Simulation summary

Task: estimate the SOGGA result for a (11-20) slab of rhombohedral TaCoNiSi₃ (R3m, no. 160) (7.7 Å thick film).
Answer: WF 4.52 eV

Q: What does N12 give for orthorhombic Sc₃RhGaAl₂Sn₂ (Amm2, no. 38) (remark: doubtful: it includes the strain energy of another functional's geometry)?
A: The enthalpy of formation is -0.75 eV/atom.

Task: estimate the DFT (PBEsol) result for a neutral magnesium-on-indium antisite defect in triclinic Mg₅Pd₄In₄ (P-1, no. 2) (vs. pure elements, 26 atoms/cell) (remark: doubtful).
Answer: formation enthalpy -0.27 eV

Q: What does MACE-MPA-0 (machine-learned potential) give for a (110) slab of cubic ScNi (Pm-3m, no. 221) (4.4 Å thick film)?
A: The surface energy is 1.05 J/m².

Q: What does HSE06 hybrid DFT give for a neutral carbon self-interstitial in rhombohedral RbCrC₂O₆ (R-3, no. 148) (supercell of 40 atoms)?
A: The calculated maximum gap around the Fermi energy is 3.559 eV, the calculated energy separation between the highest filled and lowest empty states is 3.559 eV, the net magnetic moment of the simulation cell (spin only) is 12 μB and the maximum spin magnetic moment on a single atom is 2.613 μB.

Task: estimate the HSE06 hybrid DFT result for tetragonal Sc₃ZnAl₂ (P4/mmm, no. 123) (remark: doubtful: it includes the strain energy of another functional's geometry).
Answer: enthalpy of formation -0.48 eV/atom

Q: What does HISS+SOC give for trigonal SrCu₂Se₂ (P-3m1, no. 164)?
A: The calculated band gap is 2.08 eV.

Q: What does r²SCAN+D3(BJ) give for an aluminum atom occupying a tantalum lattice site (site 1 of 2) in 4H(b)-TaSe₂ (1/12 substitution)?
A: The N(E) within ~0.4 eV of E_F is 0.506 states/eV per atom.

Task: estimate the DFT-LDA result for rhombohedral CuSiAsS (R3m, no. 160) (remark: doubtful: the gap is so narrow that the bands may be inverted).
Answer: m_h* (harmonic average over directions) 0.253 m_0

Q: What does r2SCAN meta-GGA give for a neutral vanadium-on-titanium antisite defect in triclinic CrTiVSe₄ (P1, no. 1) (supercell of 35 atoms)?
A: The N(E) within ~0.4 eV of E_F is 0.356 states/eV per atom, the degree of spin polarisation around E_F is 85.13 %, the net magnetic moment of the simulation cell (spin only) is 36 μB and the maximum spin magnetic moment on a single atom is 3.236 μB.

Task: estimate the HSE06 hybrid DFT result for tetragonal Ba₂CuO₄ (I4/mmm, no. 139).
Answer: calculated band gap 0.00 eV

Task: estimate the MS-B86bl result for tetragonal Sn₄Se₅ (I4/m, no. 87) (remark: doubtful: it includes the strain energy of another functional's geometry).
Answer: enthalpy of formation -0.30 eV/atom

Task: estimate the rVV10 result for a silicon atom occupying a tin lattice site in monoclinic SnSe₅ (C2/m, no. 12) (1/6 substitution).
Answer: ΔE_sub 0.29 eV

Task: estimate the DFT-LDA result for the (101) surface of Ti4GeSi (P4/mcc) (3.9 Å film).
Answer: WF 3.92 eV

Q: What does revTPSS give for a neutral arsenic vacancy in monoclinic GaAl₂P₂As (Cm, no. 8) (vs. pure elements, 36 atoms/cell) (remark: doubtful: it includes the strain energy of another functional's geometry)?
A: The formation enthalpy is 3.81 eV.

Q: What does r²SCAN+rVV10 give for monoclinic Na₂NiPbO₄ (P2/m, no. 10)?
A: The calculated maximum gap around the Fermi energy is 0.800 eV and the calculated energy separation between the highest filled and lowest empty states is 0.800 eV.